| compound | space group | system | method | remark | defect formation enthalpy ΔHf [eV] |
|---|---|---|---|---|---|
| Mg5O7Zn2 | P-1 | V_Zn^{0} defect, 28 atoms per supercell, pure elements as reference | MACE-MPA-0 (machine-learned potential) | - | 3.45 |
| SSeW | P-3m1 | V_W^{0} defect (next to 6 S), 36 atoms per supercell, pure elements as reference | rev-vdW-DF2 | doubtful: it includes the strain energy of another functional's geometry | 5.66 |
| ordered Mg0.6Zn0.4O | C2/m | V_Mg^{0} defect (site 2 of 2), 30 atoms per supercell, pure elements as reference | SevenNet-0 (machine-learned potential) | - | 6.88 |
| Si2Ta | P3_212 | V_Si^{0} defect, 27-atom host supercell, Si-rich regime | PET-MAD-S 1.6 (machine-learned potential) | - | 1.66 |